{"formula": "Fe3C2", "sg": "#63", "xc": "PBEsol", "calculated band gap [eV]": 0.00}
{"formula": "Mn3B4", "sg": "#71", "case": "P = 8 GPa", "xc": "PBEsol", "calculated band gap [eV]": 0.00, "experiment": "Mn3B4 (Immm) at ambient pressure: band gap 0 eV (metallic, no gap)"}
{"formula": "BaSrZr2O6", "sg": "#44", "case": "uniaxial strain ε = -2% along [100]", "xc": "PBE0@PBE", "calculated band gap [eV]": 6.07}
{"formula": "CaVCrB6", "sg": "#44", "case": "-1.6% isotropic strain within the (001) plane", "xc": "PBEsol", "calculated band gap [eV]": 0.00}
{"formula": "Ir4As4Te3Se", "sg": "#146", "xc": "B3PW91", "calculated band gap [eV]": 1.92}
{"formula": "Zr4TiMg5", "sg": "P4/mmm", "case": "+2% biaxial strain in the (001) plane, other dimensions held", "xc": "HSE12", "calculated band gap [eV]": 0.00}
{"formula": "MnCu4ZnInGa", "sg": "#123", "xc": "PBEsol", "calculated band gap [eV]": 0.00}
{"formula": "Ge2Sn3C3", "sg": "Pm", "case": "+1.5% uniaxial strain along [100]", "xc": "HSE06", "calculated band gap [eV]": 0.00}
{"formula": "Si2CP4", "sg": "Aea2", "case": "+3.6% shear strain between [010] and [100]", "xc": "sX-LDA", "calculated band gap [eV]": 0.20}
{"formula": "InAl5P2As4", "sg": "#156", "case": "-1% isotropic strain within the (0001) plane", "xc": "DD-PBE0", "calculated band gap [eV]": 1.14}
{"formula": "MgPb3Se2Te2", "sg": "#35", "xc": "GW (G0W0 from HSE06)", "calculated band gap [eV]": 1.25}
{"formula": "tetraiodosilane", "sg": "#121", "xc": "HSE06+D3", "calculated band gap [eV]": 3.66}
{"formula": "NiAs-type magnesium telluride", "xc": "LDA", "calculated band gap [eV]": 0.77, "experiment": "MgTe (phase not stated): band gap 3.49 eV"}
{"formula": "Na2TlFeO4", "sg": "#10", "xc": "CAM-B3LYP", "calculated band gap [eV]": 5.52}
{"formula": "WSSe", "case": "freestanding sheet", "xc": "LDA", "calculated band gap [eV]": 1.84}
{"formula": "PbBeZnSe3", "sg": "#156", "xc": "HSE06", "calculated band gap [eV]": 0.87}